Simulation summary

Formula, System, Theory, Remark, Result
"NF3 on hydroxylated wurtzite ZnO (10-10) with 3.0 on-top OH, 3.0 bridging OH and 3.0 co-adsorbed H2O molecules per nm²", "non-dissociative adsorption, θ = 0.75 nm⁻²", r2SCAN+rVV10, "not checked against measurements; at best metastable, as a reacted form is lower in r2SCAN+rVV10", adsorption energy E_ads (negative = exothermic) -0.30 eV
otherwise bare NiAl(110) slab with adsorbed methanol, "non-dissociative adsorption, θ = 1.08 nm⁻²", RPBE, the same calculation in r2SCAN+rVV10 missed its lab check, adsorption energy E_ads (negative = exothermic) -0.25 eV
Ru(cymene)(chd) adsorbed on Ru(10-11), "chd: 1,3-cyclohexadiene, cymene: p-cymene", rev-vdW-DF2, this method missed its lab check, "E_ads (negative if bound) -1.99 eV; E_f [reference phases: Ru(s), CH4(g), H2(g)] 13.89 eV"
AlEt3 adsorbed on α-cristobalite SiO2(101) with 4.9 single silanols per nm², "non-dissociative adsorption, θ = 0.61 nm⁻²", HSE06-D3//r2SCAN+rVV10, "the same calculation in r2SCAN+rVV10 missed its lab check; counts from the monomer, though the vapour can be largely dimers", adsorption energy E_ads (negative = exothermic) -1.36 eV